Calculated properties

Compound & Case & Functional & Remark & Result \\
\hline
cyclo[C(CH2CH3)CH2CH2CH2CH]* → cyclo[C(CH2CH3)CH2CH2CHCH]* + H* on the Al-terminated (10-11) surface of Ni2Al3 & - & RPBE//rev-vdW-DF2 & not checked against measurements & energy of reaction with all species adsorbed separately 0.05 eV \\
the reaction CO* → C* + O* on Rh(100) & - & rev-vdW-DF2 & not checked against measurements & energy of reaction with all species adsorbed separately 0.24 eV \\
the reaction CH3OH* → CH3* + OH* on Ir(111) precovered with 2.9 PF3 per nm² & 1.03 nm² cell & rev-vdW-DF2 & not checked against measurements & energy of reaction with all species adsorbed separately -0.01 eV \\
α-cristobalite SiO2(101) with 4.9 single silanols per nm² & reaction O-H* + VCp2 → O-V(C5H5)* + CpH (first ligand exchange), 1.63 nm² cell & rev-vdW-DF2//r2SCAN+rVV10 & not checked against measurements; a second program differs on some of this step's energies & reaction energy after desorption of the gaseous product, relative to the separated reactants 0.90 eV; ΔE_rxn from the separated reactants to the adsorbed products, prior to desorption -0.36 eV; ΔE_des of the gaseous product 1.26 eV \\